OSG (SiCOH) with two methyl groups per three Si atoms (modeled as Si₂₇C₁₈O₄₅H₅₄), one H2O molecule, at one cell's bottleneck, in a ring of 12 Si and 12 O atoms, centred 2.22 Å from the nearest atom of the undisturbed glass, closest contact H to H 1.95 Å; transition-state theory on r²SCAN+rVV10 (remark: not checked against measurements; the glass is a bond-switching model; may hold only below about 10^5 Pa; a lower path may be missing; uncertain by an order of magnitude or more; a real film may be far more permeable); log10 permeability coefficient (mol m⁻¹ s⁻¹ Pa⁻¹) for that cell at 25 °C, dilute gas -16.8
Y₂Si₂O₇ in non-crystalline form, one He atom, at one cell's bottleneck, in a ring of 3 Y, 1 Si and 4 O atoms, centred 1.77 Å from the nearest atom of the undisturbed glass, closest contact He to O 2.12 Å; transition-state theory on r²SCAN+rVV10 (remark: not checked against measurements; a learned potential made the glass; bonds of the glass change; uncertain by an order of magnitude or more; a real film may be far more permeable); log10 permeability coefficient (mol m⁻¹ s⁻¹ Pa⁻¹) for that cell at 25 °C, dilute gas -30.3; log10 permeability coefficient (mol m⁻¹ s⁻¹ Pa⁻¹) for that cell at 200 °C, dilute gas -24.1; log10 permeability coefficient (mol m⁻¹ s⁻¹ Pa⁻¹) for that cell at 400 °C, dilute gas -20.9; log10 permeability coefficient (mol m⁻¹ s⁻¹ Pa⁻¹) for that cell at 900 °C, dilute gas -17.7
amorphous SiO_x (x = 1.5) in a supercell of composition Si₄₄O₆₆, one Ar atom; transition-state theory on PBE0-D3(BJ) on r²SCAN+rVV10 geometries (remark: not checked against measurements; the glass is a bond-switching model; uncertain by an order of magnitude or more; a real film may be far more permeable; in some cells the top is approximate, as no saddle converged); common logarithm of the infinite-dilution permeability in mol m⁻¹ s⁻¹ Pa⁻¹ at T = 25 °C (median of 5 supercells) -38.2; common logarithm of the infinite-dilution permeability in mol m⁻¹ s⁻¹ Pa⁻¹ at T = 200 °C (median of 5 supercells) -29.4; common logarithm of the infinite-dilution permeability in mol m⁻¹ s⁻¹ Pa⁻¹ at T = 400 °C (median of 5 supercells) -24.9; common logarithm of the infinite-dilution permeability in mol m⁻¹ s⁻¹ Pa⁻¹ at T = 900 °C (median of 5 supercells) -20.3
amorphous Nb2O5, one N2 molecule, at one cell's bottleneck, in a ring of 7 Nb and 7 O atoms, centred 2 Å from the nearest atom of the undisturbed glass, closest contact N to O 2.38 Å; transition-state theory on r²SCAN+rVV10 (remark: not checked against measurements; a learned potential made the glass; bonds of the glass change; a lower path may be missing; uncertain by an order of magnitude or more; a real film may be far more permeable); log10 permeability coefficient (mol m⁻¹ s⁻¹ Pa⁻¹) for that cell at 25 °C, dilute gas -52.5; log10 permeability coefficient (mol m⁻¹ s⁻¹ Pa⁻¹) for that cell at 200 °C, dilute gas -38.8; log10 permeability coefficient (mol m⁻¹ s⁻¹ Pa⁻¹) for that cell at 400 °C, dilute gas -31.8
GeS₂ in non-crystalline form, one HF molecule; transition-state theory on rev-vdW-DF2 on r²SCAN+rVV10 geometries (remark: not checked against measurements; a learned potential made the glass; may hold only below about 10^4 Pa; uncertain by an order of magnitude or more; a real film may be far more permeable); common logarithm of the infinite-dilution permeability in mol m⁻¹ s⁻¹ Pa⁻¹ at T = 25 °C (median of 5 supercells) -15.1
CaMgSi₂O₆ in non-crystalline form, one H2O molecule, at one cell's bottleneck, in a ring of 4 Ca, 1 Si and 5 O atoms, centred 1.83 Å from the nearest atom of the undisturbed glass, closest contact H to O 1.47 Å; transition-state theory on r²SCAN+rVV10 (remark: not checked against measurements; a learned potential made the glass; bonds of the glass change; for the intact gas, which may also react with the glass; uncertain by an order of magnitude or more; a real film may be far more permeable); log10 permeability coefficient (mol m⁻¹ s⁻¹ Pa⁻¹) for that cell at 200 °C, dilute gas -20.0; log10 permeability coefficient (mol m⁻¹ s⁻¹ Pa⁻¹) for that cell at 400 °C, dilute gas -18.9; log10 permeability coefficient (mol m⁻¹ s⁻¹ Pa⁻¹) for that cell at 900 °C, dilute gas -17.7
GeSe in non-crystalline form, one He atom; transition-state theory on PBE0-D3(BJ) on r²SCAN+rVV10 geometries (remark: not checked against measurements; a learned potential made the glass; uncertain by an order of magnitude or more; a real film may be far more permeable); common logarithm of the infinite-dilution permeability in mol m⁻¹ s⁻¹ Pa⁻¹ at T = 25 °C (median of 5 supercells) -24.4; common logarithm of the infinite-dilution permeability in mol m⁻¹ s⁻¹ Pa⁻¹ at T = 200 °C (median of 5 supercells) -20.3; common logarithm of the infinite-dilution permeability in mol m⁻¹ s⁻¹ Pa⁻¹ at T = 400 °C (median of 5 supercells) -18.2
Al₃O₃N in non-crystalline form, one N2 molecule, at one cell's bottleneck, in a ring of 5 Al, 1 N and 4 O atoms, centred 1.27 Å from the nearest atom of the undisturbed glass, closest contact N to Al 2.04 Å; transition-state theory on r²SCAN+rVV10 (remark: not checked against measurements; a learned potential made the glass; bonds of the glass change; for the intact gas, which may also react with the glass; the gas is partly an ion, which semilocal DFT favours; one of the path's saddles is unconfirmed, so the barrier may be too low; a lower path may be missing; uncertain by an order of magnitude or more; a real film may be far more permeable); log10 permeability coefficient (mol m⁻¹ s⁻¹ Pa⁻¹) for that cell at 25 °C, dilute gas -106.6; log10 permeability coefficient (mol m⁻¹ s⁻¹ Pa⁻¹) for that cell at 200 °C, dilute gas -73.0; log10 permeability coefficient (mol m⁻¹ s⁻¹ Pa⁻¹) for that cell at 400 °C, dilute gas -56.0
amorphous Si₃₀B₈O₇₂ (borosilicate glass, 4 B : 15 Si), one NH3 molecule; transition-state theory on PBE0-D3(BJ) on r²SCAN+rVV10 geometries (remark: not checked against measurements; the glass is a bond-switching model; uncertain by an order of magnitude or more; a real film may be far more permeable; in some cells a lower path may be missing); common logarithm of the infinite-dilution permeability in mol m⁻¹ s⁻¹ Pa⁻¹ at T = 200 °C (median of 5 supercells) -23.5; common logarithm of the infinite-dilution permeability in mol m⁻¹ s⁻¹ Pa⁻¹ at T = 400 °C (median of 5 supercells) -21.1; common logarithm of the infinite-dilution permeability in mol m⁻¹ s⁻¹ Pa⁻¹ at T = 900 °C (median of 5 supercells) -18.5
hydrogenated silicon-rich silicon nitride (SRN, a-SiN:H, H atomic fraction 13%) represented by Si₅₂N₅₆H₁₆, one He atom, at one cell's bottleneck, in a ring of 5 Si and 5 N atoms, centred 1.08 Å from the nearest atom of the undisturbed glass, closest contact He to H 1.72 Å; transition-state theory on r²SCAN+rVV10 (remark: not checked against measurements; the glass is a bond-switching model; uncertain by an order of magnitude or more; a real film may be far more permeable); log10 permeability coefficient (mol m⁻¹ s⁻¹ Pa⁻¹) for that cell at 25 °C, dilute gas -43.1; log10 permeability coefficient (mol m⁻¹ s⁻¹ Pa⁻¹) for that cell at 200 °C, dilute gas -32.1; log10 permeability coefficient (mol m⁻¹ s⁻¹ Pa⁻¹) for that cell at 400 °C, dilute gas -26.6
Hf₂Si₂O₅N₂ in non-crystalline form, one H2 molecule, at one cell's bottleneck, in a ring of 1 Hf, 5 Si, 4 N and 2 O atoms, centred 1.98 Å from the nearest atom of the undisturbed glass, closest contact H to O 2.15 Å; transition-state theory on r²SCAN+rVV10 (remark: not checked against measurements; a learned potential made the glass; uncertain by an order of magnitude or more; a real film may be far more permeable); log10 permeability coefficient (mol m⁻¹ s⁻¹ Pa⁻¹) for that cell at 25 °C, dilute gas -30.1; log10 permeability coefficient (mol m⁻¹ s⁻¹ Pa⁻¹) for that cell at 200 °C, dilute gas -23.8; log10 permeability coefficient (mol m⁻¹ s⁻¹ Pa⁻¹) for that cell at 400 °C, dilute gas -20.6; log10 permeability coefficient (mol m⁻¹ s⁻¹ Pa⁻¹) for that cell at 900 °C, dilute gas -17.3